First-principles data

compound; space group; system; expt.; functional; result
Cs2O; Fm-3m; -; "Cs2O (CdCl2 type, R-3m): density 4.69 g/cm³ (pycnometric); Cs2O (R-3m): cohesive energy 723 kJ/mol, or 2.5 eV per atom (atomization energy of the solid, per formula unit)"; r2SCAN; "mass density 5.04 g/cm³; decomposition energy (negative if stable) 76 meV/atom; cohesive energy (E_coh) 2.44 eV/atom"
Se4V3; C2/m; non-spin-polarized; -; r2SCAN; "mass density 6.36 g/cm³; cohesive energy (E_coh) 4.24 eV/atom; DOS at the Fermi level 0.661 per eV per atom"
Ag2Al2STe3; C2; -; -; r2SCAN; "mass density 5.07 g/cm³; decomposition energy (negative if stable) 31 meV/atom; cohesive energy (E_coh) 3.37 eV/atom"
HO2Sc; R-3m; -; HO2Sc (orthorhombic, Cmcm): density 3020 kg/m³; r2SCAN; "mass density 3.24 g/cm³; cohesive energy (E_coh) 5.76 eV/atom"
Li2Ca4Si4O13; P-1; -; -; r2SCAN; "mass density 2.74 g/cm³; decomposition energy (negative if stable) 104 meV/atom; cohesive energy (E_coh) 5.96 eV/atom"
AgAlO4Zn2; I-42m; -; -; r2SCAN; "mass density 5.65 g/cm³; decomposition energy (negative if stable) 91 meV/atom; cohesive energy (E_coh) 4.41 eV/atom"
Ga2Mg; P63/mmc; -; -; r2SCAN; "mass density 4.93 g/cm³; decomposition energy (negative if stable) -4 meV/atom; cohesive energy (E_coh) 2.61 eV/atom; DOS at the Fermi level 0.23 per eV per atom"
cubic antiperovskite Ca3NP; -; -; -; r2SCAN; "mass density 2.64 g/cm³; decomposition energy (negative if stable) 28 meV/atom; cohesive energy (E_coh) 4.10 eV/atom"